* Bi1 Sb1 Se8 Ta2, two-dimensional crystal: rev-vdW-DF2 (remark: doubtful: the cell and its end members may not have kept one structure) energy of mixing from SbTaSe4 and BiTaSe4 as such sheets 1.937 meV/atom
* Bi3 Sb1 Se16 Ta4, two-dimensional crystal: WC (remark: doubtful: it includes the strain energy of another functional's geometry) energy of mixing from SbTaSe4 and BiTaSe4 as such sheets 0.340 meV/atom